When Ca at the Pd position (CaPd) in cubic PdSe<sub>2</sub> (substitution level 1/8) is calculated with HSE06 (remark: doubtful: it includes the strain energy of another functional's geometry), the energy of substitution is -2.65 eV.
We ran PBEsol on a neutral Fe vacancy in Hf6FeNi [C2/m] (32-atom cell) and found that its N(E) within ~0.4 eV of E<sub>F</sub> is 1.060 states/eV per atom.
We ran PBEsol on a neutral vacancy on the W sublattice (VW) (site 1 of 3) in TaW<sub>5</sub>Mo<sub>6</sub> [Immm, No. 71] (24-atom host supercell, chemical potentials taken from the elemental phases) and found that its E<sub>f</sub> is 3.88 eV.
We ran MS-PBEl on a neutral Fe vacancy (site 4 of 4) in Fe15Ni [Pm-3m] (32-atom cell) (remark: doubtful) and found that its net spin magnetisation per cell is 77.65 μ_B.
When the (110) surface of WMo2Co2 [I4mm] (10.9 Å film) is calculated with r2SCAN+rVV10, the magnetization M is 0.48 Bohr magnetons per atom.
When MgCu2GeTe4 [I-42m] is calculated with r2SCAN, the formation energy is -0.34 eV atom⁻¹.
When the (100) surface of SrSbO2Cl [Cmcm] (11.3 Å film) is calculated with PBEsol, the VBM depth below vacuum is 6.08 eV.
When a thin film exposing the (100) face of HgZnS<sub>2</sub> (approximately 10 Å thick, indexed in the ordered unit cell, with Se on the outermost S sites) is calculated with PBEsol, the avg. NN distance r<sub>NN</sub> is 2.349 Å, the distance between the outermost atomic planes is 8.828 Å and the substituent–host NN distance in the slab is 2.374 Å.